compound	symmetry	case	method	remark	result	experimental value
BeCu4S5	R3m	-	TM	-	density of states within about 0.2 eV of the Fermi level 0.655 states/eV per atom	-
SnSiTe3	P-31m	-0.75% (0001) biaxial strain	mTASK	-	density of states within about 0.2 eV of the Fermi level 0.336 states/eV per atom	-
TiWCu2Rh2	Imm2	-	r2SCAN+SOC	-	density of states within about 0.2 eV of the Fermi level 0.932 states/eV per atom	-
Ti3Nb2C4	C2/m	under biaxial strain of -3.6% in the (010) plane, other dimensions fixed	WC	-	density of states within about 0.2 eV of the Fermi level 0.351 states/eV per atom	-
Y3NiZn2Al3	P-62m	-2% [0001] uniaxial strain	HSE06	-	density of states within about 0.2 eV of the Fermi level 0.423 states/eV per atom	-
nickel diselenide	C2/m	+2.4% (001) biaxial strain	r²SCAN	-	density of states within about 0.2 eV of the Fermi level 0.537 states/eV per atom; energy relative to the unstrained cell 9.736 meV/atom; mean in-plane stress, positive in tension 3.496 GPa	-
CoCu4In	F-43m	+1.6% (001) biaxial strain	LDA	-	density of states within about 0.2 eV of the Fermi level 0.821 states/eV per atom; spin polarisation near the Fermi level -49.30 %; largest spin moment on one atom 1.011 μB	-
RuIr	P-3m1	-3% (0001) biaxial strain	SCAN	doubtful: the average over energy may be far from the value at the Fermi level itself, and can even change the other way	density of states within about 0.2 eV of the Fermi level 0.803 states/eV per atom	-
Ag2CuAl5	Cmmm	-1.5% (010) biaxial strain	r²SCAN	-	density of states within about 0.2 eV of the Fermi level 0.325 states/eV per atom; energy relative to the unstrained cell 5.225 meV/atom; mean in-plane stress, positive in tension -3.546 GPa	-
iron monosulfide	P-6m2	-	PBEsol+SOC	not the ground state	density of states within about 0.2 eV of the Fermi level 0.936 states/eV per atom; largest spin moment on one atom 2.155 μB; largest orbital moment on one atom, in size 0.036 μB	FeS (hexagonal): ordered moment = 4 μB (for Fe, neutron diffraction)
Ta2WMoN4	P3m1	under an applied pressure of 4 GPa	PBEsol	-	density of states within about 0.2 eV of the Fermi level 0.295 states/eV per atom	-
HfAu4	I4/mmm	in the NbAu4 lattice	rMS-RPBEl	-	density of states within about 0.2 eV of the Fermi level 0.545 states/eV per atom	-
Mn2Fe2Pd3	Imm2	[100], [010] shear strain component = +4.5%	r²SCAN	doubtful: it relaxed to a cell whose proportions differ from the given one's by over 8%	density of states within about 0.2 eV of the Fermi level 0.490 states/eV per atom; spin polarisation near the Fermi level -41.53 %; largest spin moment on one atom 3.969 μB; energy relative to the unstrained cell 8.908 meV/atom; shear stress 4.439 GPa	-
CrCo5	Cmmm	-	PBEsol	doubtful	density of states within about 0.2 eV of the Fermi level 1.335 states/eV per atom; spin polarisation near the Fermi level -36.01 %; largest spin moment on one atom 1.503 μB	-
IrCu5	R32	-	optB88-vdW	-	density of states within about 0.2 eV of the Fermi level 0.448 states/eV per atom	-
B2 cobalt monosilicide	-	+0.8% [001] uniaxial strain	r²SCAN	doubtful: the average over energy may be far from the value at the Fermi level itself, and can even change the other way	density of states within about 0.2 eV of the Fermi level 0.510 states/eV per atom	-
WTa5Al2	P-4m2	-	HSE06	-	density of states within about 0.2 eV of the Fermi level 1.077 states/eV per atom	-
ScPt6Ga	P4/mmm	-	HSE06	-	density of states within about 0.2 eV of the Fermi level 0.496 states/eV per atom; shear modulus (Hill average) 81.55 GPa; Young's modulus (Hill average) 218.6 GPa; elastic constant C11 311.9 GPa; elastic constant C12 183.9 GPa; elastic constant C13 186.9 GPa	-
CaIr2Sn7	I4/mmm	-	r2SCAN+rVV10	-	density of states within about 0.2 eV of the Fermi level 0.372 states/eV per atom	-
MgNb2C	R3m	-	HISS	-	density of states within about 0.2 eV of the Fermi level 0.277 states/eV per atom; mean Fermi velocity 3.497 10⁵ m/s	-
AgInGa5	P4/mmm	-	LDA	-	density of states within about 0.2 eV of the Fermi level 0.394 states/eV per atom	-
1T-MoS2	P-3m1	at 1 GPa	GFN1-xTB (tight binding)	doubtful: it relaxed to a cell whose proportions differ from the given one's by over 8%	density of states within about 0.2 eV of the Fermi level 0.573 states/eV per atom; mean Fermi velocity 2.978 10⁵ m/s	-
AuGeSb	F-43m	+2% uniaxial strain along [110]	HSE12s	-	density of states within about 0.2 eV of the Fermi level 0.200 states/eV per atom; mean Fermi velocity 8.594 10⁵ m/s	-
Mn2FeSn	P4/mmm	in the Mn2FeGe lattice	PBEsol+SOC	-	density of states within about 0.2 eV of the Fermi level 0.648 states/eV per atom; largest spin moment on one atom 1.919 μB; largest orbital moment on one atom, in size 0.048 μB	-
TiPt2S2Se4	P3m1	under an applied pressure of 1.5 GPa	MS-PBEl	-	density of states within about 0.2 eV of the Fermi level 0.227 states/eV per atom	-
PdNiCuSb	Pmmm	-	N12	-	density of states within about 0.2 eV of the Fermi level 0.672 states/eV per atom; mean Fermi velocity 4.621 10⁵ m/s	-
Nb7Ru	Im-3m	+1.5% [001] uniaxial strain	HISS	-	density of states within about 0.2 eV of the Fermi level 0.928 states/eV per atom; energy relative to the unstrained cell 2.123 meV/atom; uniaxial stress, positive in tension 2.841 GPa	-
Cu6SiGe	Pmm2	-3% [100] uniaxial strain	r²SCAN	-	density of states within about 0.2 eV of the Fermi level 0.263 states/eV per atom; energy relative to the unstrained cell 6.079 meV/atom; uniaxial stress, positive in tension -5.368 GPa	-
Rh5Co	P-3m1	-0.5% (0001) biaxial strain	HSE06	-	density of states within about 0.2 eV of the Fermi level 0.729 states/eV per atom; spin polarisation near the Fermi level -13.59 %; largest spin moment on one atom 2.318 μB	-
MnCoBi3	Cmmm	[001], [010] shear strain component = +5.4%	PBEsol	-	density of states within about 0.2 eV of the Fermi level 0.593 states/eV per atom; spin polarisation near the Fermi level -6.45 %; largest spin moment on one atom 3.657 μB; energy relative to the unstrained cell 1.169 meV/atom; shear stress 0.306 GPa	-
SnSiP2	I-42d	in the ZnSiP2 lattice	TASK	-	density of states within about 0.2 eV of the Fermi level 0.459 states/eV per atom	-
RuCoSi	P4/nmm	-3% (001) biaxial strain	r²SCAN	-	density of states within about 0.2 eV of the Fermi level 0.762 states/eV per atom; spin polarisation near the Fermi level -16.57 %; largest spin moment on one atom 1.134 μB	-